Q: What does GGA-PBEsol give for K$_{5}$AuIBr$_{3}$ [Cm, no. 8]?
A: The frequency of the highest optical mode at Γ in the computed cell is 131.6 1/cm, the ΔE$_{mix}$ vs. C2/m K$_{5}$AuI$_{4}$ and C2/m K$_{5}$AuBr$_{4}$ is 3.393 meV/atom and the hole effective mass m$_{h}$* harmonically averaged over directions is 3.231 m0.

Task: estimate the HSE06 hybrid DFT result for Sc$_{2}$Sn$_{2}$O$_{7}$ [C2/m, no. 12].
Answer: density 4.619 g/cm³, average distance from each atom to its closest neighbor 1.962 Å, unit-cell edge length a 6.516 Å, unit cell dimension b 9.205 Å, cell parameter along the c axis 5.373 Å and angle between the a and c axes of the conventional cell 101.4 °

Q: What does GGA-PBEsol give for Sc$_{2}$SbS [C2/m, no. 12]?
A: The DOS within ~0.4 eV of E$_{F}$ is 0.470 states/eV per atom and the frequency of the highest optical mode at Γ in the computed cell is 310.1 1/cm.

Q: What does rVV10 give for AsCl2F [Cm]?
A: The hole effective mass m$_{h}$* harmonically averaged over directions is 1.653 m0, the isotropic shear modulus μ (Hill approximation) is 5.65 GPa, the VRH Young's modulus is 14.51 GPa and the Poisson's ratio (Hill) is 0.283.